formula; method; remark; ΔE of reaction with adsorbates at infinite separation [eV]
dissociation of adsorbed CH3CH into adsorbed CH3C and H on Mo(321); r2SCAN+rVV10//rev-vdW-DF2; not checked against measurements; -0.83